Computed values

With r2SCAN+D3(BJ), we obtain for HfZrSiGeO8 in Pm a mixing energy relative to HfZrSi2O8 and HfZrGe2O8 in the Pm structure of 13.37 meV per atom.